First-principles data

Formula  Space group  Method  Computed width of the largest electronic gap close to EF [eV]  Computed occupied-unoccupied gap [eV]
InAsS  P2₁/m, no. 11  DFT-HSE06  0.442  0.442